Calculations on Vac_Te⁰ (site 1 of 2) in Y6Si2PTe3 (space group C2/m) (supercell size: 36 atoms) with HSE06 yield an electronic density of states near the Fermi level (within about 0.4 eV) of 0.254 states/eV per atom.
With HSE06, we obtain for a (010) slab of Mn2Ir (ca. 7 Å thick, outermost iridium exchanged for cobalt) (remark: doubtful) a workfunction of 3.59 eV.